DFT results

formula	symmetry	system	functional	calculated bandgap energy [eV]
ordered SnS0.5Se0.5	-	isolated sheet, +0.8% uniaxial strain in its plane, at right angles to a shortest lattice vector	HSE06@PBE	1.45
TiZrPb2O6	P4mm, no. 99	-1.2% biaxial strain in the (001) plane	HSE06	2.98